Within WC, a Mg atom occupying a Pt lattice site in intermetallic VPt3 (space group Pm-3m, No. 221) (x_Mg = 16.7%) is found to have a density of states within about 0.4 eV of the Fermi energy of 0.927 states/eV per atom, a spin polarization near the Fermi level of 71.48 %, a net magnetic moment of the simulation cell (spin only) of 4.031 Bohr magnetons and a largest local spin magnetic moment μ_spin of 1.786 Bohr magnetons.
intermetallic TiPdNiAl (space group F-43m, No. 216) was studied in mBEEF, where its density of states within about 0.4 eV of the Fermi energy equals 0.708 states/eV per atom.
A Cl atom occupying a S lattice site (site 4 of 4) in TaWV2S8 (tantalum tungsten vanadium sulfide) (space group P-6m2, No. 187) (1 of 24 replaced) was studied in rVV10, where its density of states within about 0.4 eV of the Fermi energy equals 0.509 states/eV per atom, its spin polarization near the Fermi level equals -20.94 %, its net magnetic moment of the simulation cell (spin only) equals 4.929 Bohr magnetons and its largest local spin magnetic moment μ_spin equals 0.735 Bohr magnetons.
Within r2SCAN meta-GGA, intermetallic PdCuAgAu5 (space group C2/c, No. 15) (remark: doubtful) is found to have a density of states within about 0.4 eV of the Fermi energy of 0.324 states/eV per atom.
Within r2SCAN meta-GGA, intermetallic NiPd4Ag3 (space group Fmmm, No. 69) is found to have a density of states within about 0.4 eV of the Fermi energy of 0.664 states/eV per atom, a spin polarization near the Fermi level of -34.53 % and a largest local spin magnetic moment μ_spin of 0.966 Bohr magnetons.
Within HSE06 hybrid DFT, TaW3S5Te3 (space group Pm) is found to have a density of states within about 0.4 eV of the Fermi energy of 0.311 states/eV per atom.
Within TM, WP2 (space group Cmc21) is found to have a density of states within about 0.4 eV of the Fermi energy of 0.182 states/eV per atom.
intermetallic Ru6CuRhAl16 (space group C2/m, No. 12) was studied in optB86b-vdW, where its density of states within about 0.4 eV of the Fermi energy equals 0.253 states/eV per atom.
A neutral N interstitial in TaNb8 (space group I4/mmm) (27-atom cell) was studied in DFT (PBEsol) (remark: doubtful), where its density of states within about 0.4 eV of the Fermi energy equals 1.149 states/eV per atom.
Neutral antisite Mo on the Al sublattice in AlMoCN (space group P3m1, No. 156) (36-site supercell) was studied in v2-sregTM, where its density of states within about 0.4 eV of the Fermi energy equals 0.426 states/eV per atom.
A neutral Al-on-Ir antisite in MgIrRhAl (space group F-43m) (32-atom cell) was studied in DFT (PBEsol), where its density of states within about 0.4 eV of the Fermi energy equals 0.231 states/eV per atom.
Within r2SCAN meta-GGA, an As atom occupying a P lattice site (3-fold site) in Ba3Cu4P4 (barium copper phosphide) (space group P-3m1, No. 164) (1 of 12 replaced) is found to have a density of states within about 0.4 eV of the Fermi energy of 0.406 states/eV per atom.
Within HSE06 hybrid DFT, an Au atom occupying an Ir lattice site in intermetallic IrAg2CuAl4 (space group P3m1, No. 156) (1 of 4 replaced) is found to have a density of states within about 0.4 eV of the Fermi energy of 0.182 states/eV per atom.
Within r2SCAN meta-GGA, intermetallic Mg2Sn5 (space group P4/mbm, No. 127) (remark: doubtful) is found to have a density of states within about 0.4 eV of the Fermi energy of 0.423 states/eV per atom.
MgPrPtIn3 (space group Pmma) was studied in r2SCAN meta-GGA, where its density of states within about 0.4 eV of the Fermi energy equals 0.595 states/eV per atom, its spin polarization near the Fermi level equals 69.73 % and its largest local spin magnetic moment μ_spin equals 2.173 Bohr magnetons.
In substituting for W in TiW2NbSe8 (space group P-6m2) (12.5% In) was studied in GFN1-xTB (tight binding) (remark: doubtful: it relaxed to a cell whose proportions differ from the given one's by over 8%), where its density of states within about 0.4 eV of the Fermi energy equals 0.709 states/eV per atom.
La8Sb3As2S3 (space group C2/m, No. 12) was studied in r²SCAN+D3(BJ)-ATM, where its density of states within about 0.4 eV of the Fermi energy equals 0.367 states/eV per atom and its mixing enthalpy with respect to R-3m La8As5S3 and R-3m La8Sb5S3 equals 31.58 meV/atom.
Within mBEEF, a Mo atom occupying a W lattice site in intermetallic WCo2Al (space group P4/mmm, No. 123) (1 of 8 replaced) is found to have a density of states within about 0.4 eV of the Fermi energy of 0.449 states/eV per atom.
intermetallic TaRh3 (space group P63/mmc, No. 194) was studied in DFT (PBEsol), where its density of states within about 0.4 eV of the Fermi energy equals 0.706 states/eV per atom.
Within HSE06 hybrid DFT, a neutral Nb-site vacancy (next to 6 Nb, 5 Si and 4 Ti) in Ti5Nb5Si6 (titanium niobium silicide) (space group Cm, No. 8) (48-site supercell) is found to have a density of states within about 0.4 eV of the Fermi energy of 0.522 states/eV per atom.
Bi substituting for Zr (site 3 of 7) in Zr7TaC4N4 (space group Pm) (1 in 21) was studied in r2SCAN meta-GGA, where its density of states within about 0.4 eV of the Fermi energy equals 0.281 states/eV per atom.
Within DFT (PBEsol), intermetallic Ca2Pd6Sn (space group P-3, No. 147) is found to have a density of states within about 0.4 eV of the Fermi energy of 0.429 states/eV per atom.
Within r2SCAN meta-GGA, a P atom occupying a Se lattice site (site 5 of 5) in Zr4SnSe5Te5 (space group P3m1, No. 156) (1 of 20 replaced) is found to have a density of states within about 0.4 eV of the Fermi energy of 0.212 states/eV per atom.
Within DFT-LDA, BaSrRu2O6 (barium strontium ruthenium oxide) (space group P63/mmc, No. 194) is found to have a density of states within about 0.4 eV of the Fermi energy of 0.609 states/eV per atom.